Within PBEsol on HSE06 geometries, Ga-site Zn complexed with Ga-site Cd in wurtzite gallium(III) nitride (#186) (charge -1, spin 1/2, about C1 symmetry, nucleus: Cd with 4 N at 2.15 to 2.22 Å, part of the defect, 2.22 Å from the atom with the most spin) (remark: the isotropic part lacks core polarization) is found to have an isotropic hyperfine parameter a(¹¹¹Cd) of 133 MHz and a b(¹¹¹Cd) [A∥ = a + 2b] of -29.4 MHz.